Within rev-vdW-DF2, MoReS2Se2 (Pm) is found to have a density of states within about 0.2 eV of the Fermi level of 0.470 states/eV per atom.
Within PBEsol, a (001) slab of Zr2IrP (P21/m) (14.1 Å thick film) is found to have a density of states within about 0.2 eV of the Fermi level of 0.735 states/eV per atom.
A (001) slab of Nb3Ru (Cmcm) (9.0 Å thick film) was studied in PBEsol, where its density of states within about 0.2 eV of the Fermi level equals 0.988 states/eV per atom.
The (10-11) surface of Pd2NiSn4 (R-3m) (3.6 Å film) was studied in r2SCAN (remark: doubtful), where its density of states within about 0.2 eV of the Fermi level equals 0.612 states/eV per atom.
Within PBEsol, Ni2Cu2Al3 (R3m) is found to have a density of states within about 0.2 eV of the Fermi level of 0.536 states/eV per atom, a shear modulus (Hill average) of 57.86 GPa, a Young's modulus (Hill average) of 152.0 GPa, an elastic constant C11 of 201.0 GPa, an elastic constant C12 of 101.0 GPa and an elastic constant C13 of 87.86 GPa.
A (110) slab of HfIr2Zn (Fm-3m) (6.6 Å thick film) was studied in HSE06 (remark: doubtful), where its density of states within about 0.2 eV of the Fermi level equals 0.342 states/eV per atom.
A (100) slab of Hf2Au2In (P42/mnm) (11.2 Å thick film) was studied in r2SCAN, where its density of states within about 0.2 eV of the Fermi level equals 0.641 states/eV per atom.
Ta5Te2 (I4/mmm) was studied in rMS-RPBEl, where its density of states within about 0.2 eV of the Fermi level equals 0.743 states/eV per atom.
A (010) slab of Pt3Ni4 (Immm) (8.9 Å thick film) was studied in r2SCAN, where its density of states within about 0.2 eV of the Fermi level equals 0.909 states/eV per atom, its spin polarisation near the Fermi level equals -63.92 % and its largest spin moment on one atom equals 1.052 μB.
Within HSE06, a (110) slab of TiNiAg (I4mm) (8.9 Å thick film) is found to have a density of states within about 0.2 eV of the Fermi level of 0.373 states/eV per atom.
Within HSE06, the (110) surface of Hf2VC3 (I4/mmm) (4.5 Å film) is found to have a density of states within about 0.2 eV of the Fermi level of 0.246 states/eV per atom.
Within vdW-DF2, SnGe3 (Pmm2) is found to have a density of states within about 0.2 eV of the Fermi level of 0.041 states/eV per atom.
Within PBEsol, a (100) slab of Mg2Pd2In3 (C2/m) (4.6 Å thick film) (remark: doubtful) is found to have a density of states within about 0.2 eV of the Fermi level of 0.604 states/eV per atom.
ErNiAl (P-62m) was studied in BEEF-vdW, where its density of states within about 0.2 eV of the Fermi level equals 1.818 states/eV per atom, its spin polarisation near the Fermi level equals -64.91 % and its largest spin moment on one atom equals 2.546 μB.
Within r2SCAN, Mg2IrSi2 (P4/mbm) is found to have a density of states within about 0.2 eV of the Fermi level of 0.140 states/eV per atom.
A thin film exposing the (11-20) face of La2Rh (thickness ~8 Å, Y replacing the outermost La atoms) was studied in HSE06, where its density of states within about 0.2 eV of the Fermi level equals 0.902 states/eV per atom.